Calculated properties

Calculations on Ge on As's site at the Ga core of the 90° Shockley partial in GaAs (F-43m) (Burgers vector 1/6⟨112⟩, line along ⟨110⟩, glide plane (111), core structure: glide set, with the double-period reconstruction, one defect per 16.0 Å of line) with HSE06 on r2SCAN geometries (remark: not checked against measurements; includes the potential of a charged line, which depends on the cell) yield a charge transition level ε(+1/-1) at the dislocation core, relative to the bulk VBM of 0.76 eV.
Calculations on the reaction 1/2 [CoCl2]2(g) + 5/3 SiH3N(CH3)2(g) → CoSi(s) + 2/3 SiCl3N(CH3)2(g) + CH3NCH2(g) + 3 H2(g) with rev-vdW-DF2 (remark: this method missed its lab check, putting depositions too far uphill) yield a ZPE-uncorrected reaction energy (electronic energies only) of -2.43 eV, a Gibbs free energy change at 200 °C for gaseous reactants and products each at 1 bar of -3.81 eV, a Gibbs free energy change at 300 °C for gaseous reactants and products each at 1 bar of -4.04 eV and a Gibbs free energy change at 400 °C for gaseous reactants and products each at 1 bar of -4.28 eV.
Calculations on a Ga atom (bonded to 5 O; 3.35 Å from the defect) at an O vacancy holding two H (charge 0; as two H on metals; the missing O was bonded to 2 In and 2 Ga; nearest metals Ga at 2.0 Å, Ga at 2.0 Å, In at 2.6 Å, In at 2.6 Å and Ga at 3.5 Å) in amorphous In-Ga-O with In:Ga = 2:1 with r²SCAN (remark: not checked against measurements; a learned potential made the glass; with the core hole its sign may differ) yield an initial-state ΔBE(Ga 1s) vs. the Ga mean in the defect-free film of -0.07 eV and a change in the atom's initial-state Ga 1s binding energy on introducing the defect of 0.01 eV.
Calculations on F_O in amorphous In-Zn oxide (In:Zn = 5:1) (mean over sites) with DD-PBE0 (remark: a learned potential made the glass; not checked against measurements; the sites that gave a value needn't be typical; some of the neutral vacancies are shallow in r2SCAN, and may ionise in a larger cell) yield a Fermi level, counted upwards from the conduction band minimum, at which the ion takes two electrons and parts into a neutral O vacancy and a distant ion (charge +1) of 0.85 eV.